Simulation summary

1. half-Heusler LiZnN, holes: HSE06 + spin-orbit coupling Seebeck coefficient α for a doping density of 1e+18/cm³ at 300 K 610 μV/K, Seebeck coefficient α for a doping density of 1e+19/cm³ at 300 K 412 μV/K, Seebeck coefficient α for a doping density of 1e+20/cm³ at 300 K 220 μV/K, Seebeck coefficient α for a doping density of 1e+21/cm³ at 300 K 71 μV/K
2. CuAs2O6 (space group C2/m): r2SCAN and HSE06 static dielectric constant ε_0 10.4